Calculations on C₂H₃ClCuN(001) (Pnma, No. 62) (terminated by CuH over N) with r²SCAN+rVV10 yield a surface energy γ of 0.23 J/m2.